L12 Pt3Sn in Pm-3m, (311) surface, 3.6 Å film; r2SCAN+D3(BJ)-ATM+SOC; work function Φ: 4.94 eV
IrRh2Zn in I-4m2, (100) surface, 5.7 Å film; hybrid DFT (HSE06); work function Φ: 5.00 eV
VCo₃ in R3̄m, (0001) slab, film thickness 19.9 Å; r2SCAN+rVV10 (remark: doubtful); work function Φ: 5.09 eV
Sr₂Ir₂Si in C2/c, (010) slab, film thickness 9.2 Å; vdW-DF-cx; work function Φ: 1.84 eV
SrIrSi in P2₁3, (001) slab, film thickness 12.9 Å; DFT (PBEsol); work function Φ: 2.90 eV
Y₂Pd₂In in P4/mbm, (100) slab, film thickness 7.7 Å; r2SCAN+SOC; work function Φ: 3.12 eV
MgTaPt₂, (110)-cut slab, roughly 12 angstroms thick; DFT-LDA; work function Φ: 4.70 eV
Ti₂CF₂, neutral Va_{Ti} in a sheet, supercell size: 45 atoms; DFT (r2SCAN) (remark: doubtful); work function Φ: 5.23 eV